Computed values

AlInPSb in P-4m2 / r2SCAN meta-GGA / crystallographic density D_x: 4.479 g/cm^3 / mean distance to the closest neighbouring atom: 2.550 Å / a-axis lattice constant: 4.251 Å / c-axis lattice parameter: 12.09 Å / In-site bond length averaged over the 4 nearest neighbours: 2.674 Å
CaNaAuGeS4 in C2, -3% biaxial strain in the (010) plane / GLLB-SC / m_h* (harmonic average over directions): 0.980 m₀
PtRh2Mg6 in P-3m1, (0001) in-plane biaxial strain of +2%, no out-of-plane cell relaxation / DFT-LDA / D(E) averaged from about 0.2 eV below to about 0.2 eV above E_F: 0.319 states/eV per atom
La2S2HF in P-6m2, fixed La2Se2HF cell / HSE06 hybrid DFT / computed E_gap: 3.1 eV
Ba2Pt3CuSn4 in P-4m2 / r²SCAN+D3(BJ)+SOC / D(E) averaged from about 0.2 eV below to about 0.2 eV above E_F: 0.468 states/eV per atom
C2H2N6O4 in P21/c, at 4.5 gigapascals / r²SCAN+D4 / computed E_gap: 3.2 eV
ZnLiBN2 in I-4m2 / r²SCAN+rVV10 / computed direct band gap: 3.208 eV
Cu6ZrY2 in P6/mmm / GGA-PBEsol / D(E) averaged from about 0.2 eV below to about 0.2 eV above E_F: 0.689 states/eV per atom / isotropic shear modulus μ (Hill approximation): 27.06 GPa / VRH Young's modulus: 74.51 GPa / elastic stiffness constant C11: 166.6 GPa / elastic stiffness constant C12: 117.9 GPa / elastic stiffness constant C13: 72.44 GPa
HfFe2B2 in I4/mmm / DFT-LDA / D(E) averaged from about 0.4 eV below to about 0.4 eV above E_F: 0.722 states/eV per atom / max. atomic spin moment m_s: 1.065 μB
Sn6Cu3Ag2Pd in P3m1, ε = +2% along [0001], all other strain components zero / r2SCAN meta-GGA / mean distance to the closest neighbouring atom: 2.685 Å / shortest center-to-vertex distance in the Pd coordination polyhedron: 2.671 Å / maximum first-shell Pd–neighbour separation r_max: 2.882 Å
Pd3TaSi5 in Imm2 / AM05 / D(E) averaged from about 0.2 eV below to about 0.2 eV above E_F: 0.473 states/eV per atom
Co2Ag3Al2 in C2/m / WC / D(E) averaged from about 0.2 eV below to about 0.2 eV above E_F: 0.682 states/eV per atom